Simulation summary

With HSE06 + SOC, we obtain for hole carriers in orthorhombic scandium sesquitelluride (Sc2Te3) (Fddd, orthorhombic) a S at carrier concentration 1e+18 cm⁻³ and T = 900 K of 13 μV K⁻¹, a S at carrier concentration 1e+19 cm⁻³ and T = 900 K of 99 μV K⁻¹ and a S at carrier concentration 1e+20 cm⁻³ and T = 900 K of 138 μV K⁻¹.
Calculations on mobile electrons in orthorhombic H4 Li3 Rh1 (Cmcm, orthorhombic) with r2SCAN + SOC (remark: The undoped crystal's own electrons and holes change the coefficient by 10 μV/K or more up to 10¹⁹ per cm³ at 600 K and up to 10¹⁹ at 900 K, and the second set's often at heavier doping and lower temperature too. Those values hang on the gap, and on giving electrons and holes the same relaxation time. r2SCAN usually makes a gap too narrow. HSE06 gives these bands a gap of 1.00 eV) yield a S at carrier concentration 1e+18 cm⁻³ and T = 900 K of -58 μV K⁻¹, a S at carrier concentration 1e+19 cm⁻³ and T = 900 K of -179 μV K⁻¹, a S at carrier concentration 1e+20 cm⁻³ and T = 900 K of -251 μV K⁻¹ and a S at carrier concentration 1e+21 cm⁻³ and T = 900 K of -109 μV K⁻¹.